Computed values

Formula  Space group  System  Functional  Result
Ag3CuIn4Te8  P-4  Si substituting for In (site 2 of 3), 1 in 8  GAM  theoretical HOMO-LUMO energy gap ΔEHL 0.000 eV
Na3CrH6  R-3  Mn_Cr defect, 1 out of 7  DD-RSH-CAM  theoretical HOMO-LUMO energy gap ΔEHL 5.979 eV; total spin moment per cell 20 μ_B; maximum site-projected spin moment 3.146 μ_B